Computed values

When La8Bi2As3PTe2 (space group C2/m) is calculated with r2SCAN meta-GGA, the crystallographic density D_x is 6.566 g/cc, the average nearest-neighbour interatomic distance is 3.123 Å, the a-axis lattice constant is 15.50 Å, the b-axis length is 8.952 Å, the unit-cell edge length c is 9.058 Å and the conventional unit cell angle β is 124.8 degrees.
When the Co-Ni-Pd compound Co4NiPd3 (space group P-6m2) is calculated with DFT (PBEsol), the crystallographic density D_x is 10.46 g/cc, the average nearest-neighbour interatomic distance is 2.521 Å, the a-axis lattice constant is 5.206 Å, the unit-cell edge length c is 4.149 Å, the average bond length from Ni to its 12 closest atoms is 2.560 Å and the average bond length from Pd to its 12 closest atoms is 2.590 Å.